r2SCAN meta-GGA gives monoclinic Al2Ge2O7 (11-1) (#15) (2 O termination above AlO) a surface energy σ of 1.19 J/m2.
HSE06 hybrid DFT predicts that the hydrogen interstitial in rhombohedral Sr6CaHf(BO3)6 (#148) has a (+1/−1) transition level above the valence band of 3.78 eV and a (+1/−1) transition level below the conduction band of 2.68 eV.
HSE06 hybrid DFT gives the (100) surface of Ca11InSb9 (Iba2) (ending in 2 Ca over Sb, from the bulk band edges) a CBM depth below vacuum of 2.50 eV.
r2SCAN meta-GGA gives a configurationally random alloy of PdTe0.5Sb0.5 (#194) a mixing energy of 0.6 meV per atom, an enthalpic interaction parameter of 0.005 eV per shared site, a density of 9.03 g/cm3 and a unit-cell volume increase over the Vegard value of 0.3 %.